Simulation summary

Q: What does r²SCAN give for Ga_Au× (5-fold site) in Ba2Au3InGa4 (P-4m2, No. 115) (pure-element reservoirs, 30-atom supercell)?
A: The E_form is 0.33 eV.

Task: estimate the GW (G₀W₀@PBEsol) result for chalcopyrite-type zinc silicon diphosphide.
Answer: calculated widest band gap in the vicinity of the Fermi level 1.808 eV and calculated energy gap between occupied and unoccupied states 1.808 eV
When it is measured, the band gap is 2.14 eV (124 K, pseudodirect or indirect, weak, E perpendicular to c, possibly defect-related, absorption).

Task: estimate the GGA-PBEsol result for Ge substituting for C in LaCo3CuC (P6/mmm) (1 in 6).
Answer: near-Fermi-level density of states (DOS, window half-width ≈ 0.4 eV) 0.980 states/eV per atom

Task: estimate the HSE result for Fe3Co2Ni3(110) surface (P4mm, No. 99) (5.2 Å thick layer).
Answer: vacuum work function 4.31 eV

Q: What does GGA-PBEsol give for the (010) surface of HfTi4N5 (Immm) (8.6 Å film)?
A: The vacuum work function is 2.69 eV.

Task: estimate the GGA-PBEsol result for a film, in (110) orientation, of PtNiAl2 (thickness t ≈ 8 Å) (remark: doubtful).
Answer: near-Fermi-level density of states (DOS, window half-width ≈ 0.2 eV) 0.467 states/eV per atom

Q: What does r²SCAN give for KAgInCl6 (C2, No. 5)?
A: The volume per atom is 29.3 A^3/atom.

Q: What does r²SCAN give for Zr6AuSn2 (P31m, No. 157)?
A: The near-Fermi-level density of states (DOS, window half-width ≈ 0.4 eV) is 0.893 states/eV per atom.

Q: What does HISS give for Ca_La in orthorhombic lanthanum indium oxide (Pnma, No. 62) (1/8 substitution) (remark: doubtful)?
A: The total magnetic moment per cell is 1 μ_B.

Q: What does r2SCAN+rVV10 give for Au_Nb in monoclinic aluminium niobate (C2/m, No. 12) (1/6 substitution)?
A: The substitution energy is 12.92 eV.

Q: What does r²SCAN give for a vanadium substitutional on Hf in HfPtZn (P-62m, No. 189) (with 16.7% vanadium)?
A: The spin polarisation near the Fermi level is -4.20 %.

Q: What does GGA-PBEsol give for a (10-10)-oriented surface of barium cuprate (BaCuO2) (P3121, No. 152) (6.5 Å thick layer)?
A: The valence band maximum below the vacuum level is 2.75 eV.

Q: What does GGA-PBEsol give for a (10-10)-oriented surface of β1-potassium hexafluorouranate(IV) (5.7 Å thick layer)?
A: The electron affinity is 2.48 eV.

Task: estimate the CAM-B3LYP result for v_Cu× in Cs4AuCuAs2 (C2/m, No. 12) (calculated in a cell of 32 atoms).
Answer: total magnetic moment per cell 1 μ_B and maximum atom-resolved spin moment 0.207 μ_B

Task: estimate the r²SCAN result for Ca_Sr× (site 2 of 2) in Sr3Ca4Zn (P4/mmm, No. 123) (calculated in a cell of 32 atoms).
Answer: mean outward relaxation of the nearest neighbours around the defect -0.037 angstrom and maximum atomic displacement in the host lattice 0.066 angstrom

Task: estimate the vdW-DF2 result for ScGeBiTe4 (R3m) (remark: doubtful).
Answer: average electron effective mass 0.68 m_0

Task: estimate the HISS+SOC result for Ta_V× in Ta2V3W (R-3m, No. 166) (calculated in a cell of 24 atoms).
Answer: near-Fermi-level density of states (DOS, window half-width ≈ 0.4 eV) 0.361 states/eV per atom

Q: What does PET-MAD-S 1.6 (machine-learned potential) give for NaZn2AlSeS3 (Cm, No. 8)?
A: The Debye temperature from elastic wave velocities is 302.0 K.

Q: What does PET-OMAD-S (machine-learned potential) give for Hf_Sc (site 1 of 2) in CaSc4Se5 (C2/m, No. 12) (1/12 substitution)?
A: The substitution energy is 1.63 eV.

Task: estimate the HSE result for a (100)-oriented surface of diindium selenide (In2Se) (C2/m, No. 12) (9.1 Å thick layer) (remark: doubtful).
Answer: calculated band gap 0.22 eV

Q: What does r²SCAN give for Ti2V3Ir (R-3m)?
A: The volume per atom is 14.8 A^3/atom.

Q: What does r²SCAN give for Bi_Te (site 4 of 6) in BeHg2Te3 (P3m1, No. 156) (1/24 substitution) (remark: doubtful: the moment doesn't fit the electron count, so bands are partly filled on this k-mesh)?
A: The total magnetic moment per cell is 0.556 μ_B and the maximum atom-resolved spin moment is 0.082 μ_B.

Task: estimate the HSEsol result for Ir2Rh(0001) surface (P-3m1, No. 164) (19.8 Å thick layer) (remark: doubtful: it includes the strain energy of another functional's geometry).
Answer: E_surf 2.95 J/m2

Q: What does GGA-PBEsol give for ZrScIr3In2 (Pm, No. 6)?
A: The near-Fermi-level density of states (DOS, window half-width ≈ 0.4 eV) is 0.582 states/eV per atom and the mixing energy relative to Sc2Ir3In2 and Zr2Ir3In2 in the R3m structure is 3.119 meV per atom.